DFT results

Compound  Space group  Case  Functional  Remark  Result  measured
In₂Ti  I4/mmm  -  GGA-PBEsol  doubtful  density of states within about 0.2 eV of the Fermi level 0.511 states/eV per atom  -
GeBiInTe₄  -  sheet  HSEsol  doubtful  ionization energy 5.53 eV  -
Al₂EuSi₂  P-3m1  uniaxially strained by +1% along [0001]  WC  -  calculated band gap 0.00 eV  -
Mg2SiGeO6  Cm  -  GGA-PBE  -  mean electron mass 0.37 m_e  -
GaCr₃O  Pm-3m  lattice parameters set to Cr₃GaN values  GGA-PBEsol  -  mean distance to the nearest neighbour 2.045 Å; mean distance from the O site to its 6 nearest neighbours 1.889 Å  -
CuO  Fm-3m  -  r²SCAN  -  density of states within about 0.4 eV of the Fermi level 0.719 states/eV per atom  -
Ni5AuZn6  Pmmm  +3% biaxial strain in the (100) plane  r²SCAN  -  calculated band gap 0.00 eV  -
copper  -  -  GGA-PBEsol  doubtful  shear modulus (Hill average) 61.65 GPa; Young's modulus (Hill average) 166.1 GPa; elastic constant C11 223.3 GPa; elastic constant C12 160.3 GPa; elastic constant C44 96.41 GPa; Poisson's ratio (Hill average) 0.347  shear modulus = 46 GPa (298 K, annealed), Young's modulus = 130 GPa (fcc, 298 K), C11 = 168.4 GPa (cubic, single crystal, 298 K), C12 = 122.5 GPa (fcc, single crystal, 298 K), C44 = 75.4 GPa (cubic, single crystal, 298 K), Poisson's ratio = 0.34 (fcc, 293 K)
ordered Ga₂Se₀.₅Te₂.₅  R-3m  lattice parameters set to Sb₄SeTe₅ values  optB88-vdW  -  calculated band gap 0.00 eV  -
LiAlS2  Pmmm  -  PET-OMAD-S (machine-learned potential)  without LO-TO splitting  top optical phonon 506 cm-1  -
TaWMo2S8  P3m1  -  rev-vdW-DF2  -  calculated band gap 0.00 eV  -
Sn₃Pb₂BaO₉  P4/mmm  ε_biax = +3% in the (001) plane, all other strains zero  MACE-MPA-0 (machine-learned potential)  -  energy relative to the unstrained cell 23.66 meV/atom; mean in-plane stress, positive in tension 8.119 GPa  -